Simulation summary

AuInTe2 (R3m) | PET-OMat-S (machine-learned potential) (remark: without LO-TO splitting) | highest phonon wavenumber at q = 0 (without LO–TO splitting): 165 1/cm
H4MnO2Cl2 (C2/m), Br on the Cl site, 1 of 8 replaced | PBEsol+U (remark: not the ground state) | total spin moment per cell: 20 μB | largest single-site spin moment (m_max): 4.668 μB
Hf2SeS3, 2D sheet | optB88-vdW (remark: doubtful: it includes the strain energy of another functional's geometry) | mixing enthalpy ΔH_mix with respect to HfS2 and HfSe2 in the same 2D structure: 0.642 meV atom⁻¹
ScGaS3, neutral Sc-on-Ga antisite in a sheet, 35-atom cell, from the pure elements | PBE | formation enthalpy: -2.25 eV
CdCaAsCl(11-20) surface (P-6m2), 9.3-Å-thick slab | PBE | surface energy per unit area: 0.17 J m⁻²
cotunnite-type barium hydride(0 0 1) surface, 11.6-Å-thick slab | PBEsol+D3(BJ) | ionisation energy: 3.63 eV
Ti4CoAl7 (Pmmm) | r2SCAN (remark: not the ground state) | near-Fermi-level density of states (DOS, window half-width ≈ 0.4 eV): 0.518 states/eV per atom | spin polarisation near the Fermi level: -9.59 % | largest single-site spin moment (m_max): 1.689 μB
MgCd4Se5(11-20) surface (R3m), 8.7-Å-thick slab | r2SCAN+D3(BJ) | computed lowest direct bandgap: 1.951 eV
PbGe11 (P3m1), neutral Ge vacancy defect (site 5 of 11), Ge-rich limit, 48-atom supercell | PET-OMat-S (machine-learned potential) | formation enthalpy: 2.41 eV
Ti6CN5 (P-1), O substituting for N (site 1 of 3), 1 in 10 | PBEsol | ΔE_sub: -1.54 eV
Pb3ZrTi2O9 (Pm) | r2SCAN | enthalpy of formation: -2.63 eV atom⁻¹
GaAlO3(0001) surface (R-3), 13.4-Å-thick slab | WC | ionisation energy: 6.58 eV
SnCSi6 (P-42m), neutral interstitial Cu atom, 32-atom supercell | PBE | maximum host-atom displacement Δr_max: 2.127 Å
TiNbRu2 (P4/mmm), (110) surface, 4.3 Å film | revPBE (remark: doubtful: it includes the strain energy of another functional's geometry) | surface energy per unit area: 1.97 J m⁻²
silver indium sulfide(11-20) surface (R-3m), 7.6-Å-thick slab | PBE | ionisation energy: 6.41 eV
PbMgSe2(11-20) surface (R-3m), 6.1-Å-thick slab | r2SCAN | CBM depth below vacuum: 4.01 eV
2H-tungsten ditelluride (P6_3/mmc), 2D sheet, thickness 1 layer | PBE | ionisation energy: 4.67 eV
In3Al2As2Sb3(1 0 0) surface (Imm2), 4.4-Å-thick slab | PBE | mean nearest-neighbour distance: 2.613 Å | slab thickness between the outermost nuclei: 3.470 Å | minimum interatomic distance: 2.419 Å
MnP-type nickel monosilicide | r2SCAN | near-Fermi-level density of states (DOS, window half-width ≈ 0.4 eV): 0.259 states/eV per atom
TaWSe2Te2 (P3m1), P on the Te site (next to 3 Ta), 1 of 8 replaced | r2SCAN+D3(BJ) (remark: doubtful: the average over energy may be far from the value at the Fermi level itself, and can even change the other way) | near-Fermi-level density of states (DOS, window half-width ≈ 0.4 eV): 0.367 states/eV per atom
β-copper(I) chloride(10-10) surface, 13.2-Å-thick slab | HSEsol | ionisation energy: 6.69 eV
Al2NP(11-20) surface (R3m), 8.7-Å-thick slab | r2SCAN | ionisation energy: 5.22 eV
MoSSe (P-6m2), Sb on the Mo site (next to 6 S), 1 of 8 replaced | vdW-DF-cx (remark: doubtful: it includes the strain energy of another functional's geometry) | ΔE_sub: 4.99 eV
LaLuTaNbO8 (P2) | PBEsol | mean clamped-ion dielectric constant: 4.948 | static refractive index n(0) averaged over directions: 2.224